{"compound": "tetragonal O8 Ti1 Zr3", "space_group": "I-42m, tetragonal", "method": "r²SCAN+rVV10", "crystal density [g cm⁻³]": 5.66, "ΔE vs. competing phases [meV/atom]": 18, "atomization energy per atom [eV atom⁻¹]": 7.48}
{"compound": "orthorhombic Mn3 Rb2 S4", "space_group": "Ibam, orthorhombic", "method": "r²SCAN+rVV10", "crystal density [g cm⁻³]": 3.56, "ΔE vs. competing phases [meV/atom]": -80, "atomization energy per atom [eV atom⁻¹]": 4.02, "measured": "density 3.37 g/cm³ (orthorhombic, Cs2Mn3S4 type, single crystal, pycnometry)"}
{"compound": "orthorhombic Ga1 O7 Sb1 Sc1 Y1", "space_group": "Imma, orthorhombic", "method": "r²SCAN", "crystal density [g cm⁻³]": 5.74, "atomization energy per atom [eV atom⁻¹]": 5.79}
{"compound": "Na4MoO5", "space_group": "P21/c", "method": "r²SCAN", "crystal density [g cm⁻³]": 3.77, "ΔE vs. competing phases [meV/atom]": -91, "atomization energy per atom [eV atom⁻¹]": 4.48}
{"compound": "Sc4BiS2", "space_group": "Cmcm", "method": "r²SCAN", "crystal density [g cm⁻³]": 5.15, "ΔE vs. competing phases [meV/atom]": 9, "atomization energy per atom [eV atom⁻¹]": 4.96, "electronic density of states at the Fermi level N(EF) [per eV per atom]": 0.38}
{"compound": "orthorhombic Ga1 Ho6 Ni2", "space_group": "Immm, orthorhombic", "method": "r²SCAN", "crystal density [g cm⁻³]": 9.15, "ΔE vs. competing phases [meV/atom]": 2, "electronic density of states at the Fermi level N(EF) [per eV per atom]": 0.80}
{"compound": "Ta3Sn", "space_group": "Cmcm", "method": "GGA-PBEsol", "crystal density [g cm⁻³]": 14.60, "ΔE vs. competing phases [meV/atom]": 91, "electronic density of states at the Fermi level N(EF) [per eV per atom]": 0.47}
{"compound": "monoclinic O8 Pt3 Sn1", "space_group": "P2/m, monoclinic", "method": "r²SCAN", "crystal density [g cm⁻³]": 9.64, "ΔE vs. competing phases [meV/atom]": 48, "atomization energy per atom [eV atom⁻¹]": 4.47}
{"compound": "tetragonal Al2 S4 Te1", "space_group": "I4/m, tetragonal", "method": "r²SCAN", "crystal density [g cm⁻³]": 3.07, "ΔE vs. competing phases [meV/atom]": 21, "atomization energy per atom [eV atom⁻¹]": 3.91}
{"compound": "trigonal Ge2 Tc5 W2", "space_group": "P3m1, trigonal", "method": "GGA-PBEsol", "crystal density [g cm⁻³]": 12.95, "ΔE vs. competing phases [meV/atom]": 61, "electronic density of states at the Fermi level N(EF) [per eV per atom]": 0.84}
{"compound": "orthorhombic Co1 Pa1 Re1", "space_group": "Imma, orthorhombic", "method": "r²SCAN", "crystal density [g cm⁻³]": 15.69, "ΔE vs. competing phases [meV/atom]": 68, "atomization energy per atom [eV atom⁻¹]": 6.36, "electronic density of states at the Fermi level N(EF) [per eV per atom]": 1.10}
{"compound": "AlB2-type TiB2", "space_group": "P6/mmm, hexagonal", "method": "r²SCAN", "crystal density [g cm⁻³]": 4.52, "ΔE vs. competing phases [meV/atom]": -258, "atomization energy per atom [eV atom⁻¹]": 6.80, "electronic density of states at the Fermi level N(EF) [per eV per atom]": 0.12, "measured": "density 4.5 g/cm³ (hexagonal, hP3), cohesive energy 1860 kJ/mol, or 6.426 eV per atom"}
{"compound": "orthorhombic Bi2 S1 Se2", "space_group": "Pnma, orthorhombic", "method": "r²SCAN", "crystal density [g cm⁻³]": 7.00, "ΔE vs. competing phases [meV/atom]": 15, "atomization energy per atom [eV atom⁻¹]": 2.93}
{"compound": "tetragonal As1 Te1 Zr1", "space_group": "P4/nmm, tetragonal", "method": "r²SCAN+D4", "crystal density [g cm⁻³]": 6.69, "ΔE vs. competing phases [meV/atom]": 39, "electronic density of states at the Fermi level N(EF) [per eV per atom]": 0.26}
{"compound": "rhombohedral Pb4 Pd1 S4", "space_group": "R3m, rhombohedral", "method": "rev-vdW-DF2", "crystal density [g cm⁻³]": 7.62, "ΔE vs. competing phases [meV/atom]": 88, "electronic density of states at the Fermi level N(EF) [per eV per atom]": 0.11}
{"compound": "ReB2-type MnB2", "method": "r²SCAN", "crystal density [g cm⁻³]": 5.53, "ΔE vs. competing phases [meV/atom]": 107, "atomization energy per atom [eV atom⁻¹]": 5.44, "electronic density of states at the Fermi level N(EF) [per eV per atom]": 0.23, "measured": "MnB2 (hexagonal, P6/mmm): density 5.3 g/cm³ (298 K)"}
{"compound": "triclinic Ca1 Ge2 O5", "space_group": "P-1, triclinic", "method": "r²SCAN+rVV10", "crystal density [g cm⁻³]": 4.90, "ΔE vs. competing phases [meV/atom]": 7, "atomization energy per atom [eV atom⁻¹]": 5.42, "measured": "Ca1 Ge2 O5 (phase not stated): density 4.86 g/cm³"}
{"compound": "rhombohedral Ca1 N6 Sn6 Sr2", "space_group": "R-3, rhombohedral", "method": "r²SCAN", "crystal density [g cm⁻³]": 5.82, "ΔE vs. competing phases [meV/atom]": 115, "atomization energy per atom [eV atom⁻¹]": 3.91}
{"compound": "monoclinic Al8 Li4 N16 Nb3 V1", "space_group": "P2_1, monoclinic", "method": "r²SCAN", "crystal density [g cm⁻³]": 3.71, "ΔE vs. competing phases [meV/atom]": 44, "atomization energy per atom [eV atom⁻¹]": 5.57}
{"compound": "hexagonal In1 N1 Sc2", "space_group": "P6_3/mmc, hexagonal", "method": "r²SCAN", "crystal density [g cm⁻³]": 5.30, "ΔE vs. competing phases [meV/atom]": 39, "atomization energy per atom [eV atom⁻¹]": 5.14, "electronic density of states at the Fermi level N(EF) [per eV per atom]": 0.54}
{"compound": "CsBaSb", "space_group": "P-62m", "method": "r²SCAN", "crystal density [g cm⁻³]": 4.54, "ΔE vs. competing phases [meV/atom]": 92, "atomization energy per atom [eV atom⁻¹]": 2.67}
{"compound": "rhombohedral Pt1 Te4", "space_group": "R-3m, rhombohedral", "method": "r²SCAN+D4", "crystal density [g cm⁻³]": 8.74, "ΔE vs. competing phases [meV/atom]": 148, "electronic density of states at the Fermi level N(EF) [per eV per atom]": 0.62}
{"compound": "trigonal I2 La4 Te3", "space_group": "P-3m1, trigonal", "method": "vdW-DF-cx", "crystal density [g cm⁻³]": 6.18, "ΔE vs. competing phases [meV/atom]": 10, "electronic density of states at the Fermi level N(EF) [per eV per atom]": 0.55}
{"compound": "monoclinic Al1 Sb1", "space_group": "Cm, monoclinic", "method": "r²SCAN+rVV10", "crystal density [g cm⁻³]": 4.05, "ΔE vs. competing phases [meV/atom]": 170, "atomization energy per atom [eV atom⁻¹]": 3.34, "measured": "Al1 Sb1 (F-43m): cohesive energy 3.6 eV per atom (enthalpy of atomisation); Al1 Sb1 (zincblende, F-43m): density 4.29 g/cm³ (300 K)"}
{"compound": "orthorhombic Al4 Ge2 Mn3", "space_group": "Immm, orthorhombic", "method": "r²SCAN", "crystal density [g cm⁻³]": 5.45, "atomization energy per atom [eV atom⁻¹]": 3.66, "electronic density of states at the Fermi level N(EF) [per eV per atom]": 0.356}
{"compound": "orthorhombic Ni2 P2 Rb1", "space_group": "Cmcm, orthorhombic", "method": "r²SCAN", "crystal density [g cm⁻³]": 4.40, "ΔE vs. competing phases [meV/atom]": -54, "atomization energy per atom [eV atom⁻¹]": 3.96, "electronic density of states at the Fermi level N(EF) [per eV per atom]": 0.27}
{"compound": "monoclinic Hf2 O3 Se1", "space_group": "P2_1, monoclinic", "method": "r²SCAN+rVV10", "crystal density [g cm⁻³]": 9.12, "ΔE vs. competing phases [meV/atom]": 152, "atomization energy per atom [eV atom⁻¹]": 7.24}
{"compound": "GeO2", "space_group": "Pa-3", "method": "r²SCAN", "crystal density [g cm⁻³]": 6.72, "ΔE vs. competing phases [meV/atom]": 238, "atomization energy per atom [eV atom⁻¹]": 4.77, "measured": "GeO2 (phase not stated): cohesive energy 340.9 kcal/mol (atomization energy per formula unit); GeO2 (α): density 6.239 g/cm³"}
{"compound": "orthorhombic Mg1 Te2", "space_group": "Pnnm, orthorhombic", "method": "r²SCAN+rVV10", "crystal density [g cm⁻³]": 5.15, "ΔE vs. competing phases [meV/atom]": 45, "atomization energy per atom [eV atom⁻¹]": 2.93}
{"compound": "Tl2W3Te7I6", "space_group": "P31m", "method": "r²SCAN+rVV10", "crystal density [g cm⁻³]": 6.17, "ΔE vs. competing phases [meV/atom]": 104, "atomization energy per atom [eV atom⁻¹]": 3.29}
{"compound": "tetragonal Dy1 La1 O5 S2 Ti2", "space_group": "I4mm, tetragonal", "method": "r²SCAN", "crystal density [g cm⁻³]": 5.28, "ΔE vs. competing phases [meV/atom]": 10}
{"compound": "rhombohedral C4 S2 Ta5", "space_group": "R-3m, rhombohedral", "method": "r²SCAN+D4", "crystal density [g cm⁻³]": 11.61, "ΔE vs. competing phases [meV/atom]": 34, "electronic density of states at the Fermi level N(EF) [per eV per atom]": 0.37}